Calculated properties

BEEF-vdW run on NbVO5 (space group Pnma), In substituting for V, 1 in 4 finished: theoretical largest gap near EF = 1.852 eV, theoretical occupied-unoccupied gap = 0.000 eV
r2SCAN+SOC run on Hf₂RuZn (space group P4/mmm) (remark: doubtful) finished: Fermi-surface average of vF = 3.672 10⁵ m/s